First-principles data

* Ac4GeTe3 (Cmmm), wavelength: 633, thickness: 10: r2SCAN+rVV10, for the best-conducting or the mean polarisation (remark: above a zero of ε1 at 1.28 eV that is too damped to count) lowest plasmon energy (best-conducting or mean polarization) 11.40 eV